amorphous SiO2 with 4.1 OH per nm², reaction O-H* + O-Al(OH)2* → (O)2Al(OH)* + H2O (condensation; following O-H* + AlMe3 → O-AlMe2* + CH4 and then O-AlMe2* + H2O → O-AlMe(OH)* + CH4 and then O-AlMe(OH)* + H2O → O-Al(OH)2* + CH4; the grafted Al is bonded to one O and one OH of the surface), 1.45 nm² cell; r2SCAN+rVV10 (remark: one patch of a glass that a learned potential made; charges from the smooth valence density); Bader charge on the reacting H atom in the transition state 0.64 e; Bader charge on the reacting Al atom in the transition state 2.49 e
non-crystalline HfO2 with 6.7 surface OH per nm², reaction O-H* + Ta(NtBu)(NEt2)3 → O-Ta(NtBu)(NEt2)2* + HNEt2 (first ligand exchange), surface supercell of 1.19 nm²; r2SCAN+rVV10 (remark: crowded by its periodic images; one patch of a glass that a learned potential made); Bader charge of the reacting H atom at the transition state 0.57 e; Bader charge of the reacting Ta atom at the transition state 2.59 e; Bader charge of the reacting N atom at the transition state -1.19 e
ZrN (100) surface, no adsorbates, etch step *NH2 + *NH → *N + NH3(g) (NH3 forming from NH2 and a neighbouring NH; once the site has reacted with 3 HBr), cell area 1.36 nm²; r2SCAN+rVV10 (remark: its electronic state is in doubt); Bader charge of the reacting H atom at the transition state 0.45 e
hydroxylated anatase TiO2(001) with 4.7×10¹⁴ cm⁻² terminal OH groups, reaction O-H* + O-Ti(OEt)3* → (O)2Ti(OEt)2* + EtOH (later ligand exchange; following O-H* + Ti(OEt)4 → O-Ti(OEt)3* + EtOH; the grafted Ti is bonded to one O and one OH of the surface), surface supercell of 1.28 nm²; r2SCAN+rVV10; Bader charge of the reacting H atom at the transition state 0.62 e
hydroxylated α-Al2O3(0001), with 15.3 bridging OH per nm², reaction O-H* + GeMe4 → O-GeMe3* + CH4 (first ligand exchange), 1.37 nm² cell; r2SCAN+rVV10 (remark: charges from the smooth valence density); Bader charge on the reacting H atom in the transition state 0.65 e; Bader charge on the reacting Ge atom in the transition state 1.71 e; Bader charge on the reacting C atom in the transition state -0.35 e